First-principles data

Formula	Symmetry	System	Functional	Computed E_gap [eV]
Sc3BiTe2	-	thin (001)-oriented layer, film thickness ~12 Å, plane indexed on the ordered lattice, Se replacing the outermost Te atoms	PBEsol	0.00
AgInP2Se6	P-31c	sheet, 4 layers	r2SCAN+D3(BJ)	1.04
hexagonal Zr3Co2PdAl3	P-62m, hexagonal	(10-10) facet, 6.0 Å slab	PBEsol	0.00
monoclinic CrPS3Te	C2/m, monoclinic	2D slab, thickness 1 layer	r2SCAN+rVV10	1.00
Y4CBiSb	Cmcm	-	PBEsol	0.00
Sr2Pd2In3	C2/m	-	HSE06	0.00
monoclinic Ga4C3	C2/m, monoclinic	-	r2SCAN	0.49
cubic RbK2P	Fm-3m, cubic	(110) facet, 8.4 Å slab	r2SCAN	0.37